Calculated properties

compound & system & functional & remark & trap energy E$_T$ − E$_V$ for the 0/-1 transition, referenced to the Ge valence band [eV] \\
\hline
oxygen vacancy near the interface of germanium (001) with GeO$_2$ & 2.7 Å from interface 1 in a-GeO$_2$, coordinated by 2 Ge & DFT (r2SCAN) & one site in one model; one charge is only metastable; includes a wider rearrangement of the stack; the carrier is trapped on other atoms nearby; its rebonding leaves an atom further out short of a bond; a charge may be bound only by the small cell; the same calculation in HSE06 missed its lab check & 0.71 \\